Calculated properties

## a free-standing (110) film of 8 cation layers cut from monoclinic (P21/c) HfO2, with 2 H2O taken up on each face per 38 Å² cell
LDA on r2SCAN+rVV10 geometries results
remark: not checked against measurements
energy relative to the bulk monoclinic (P21/c) phase and free H2O at 0 K: 11.5 meV per cation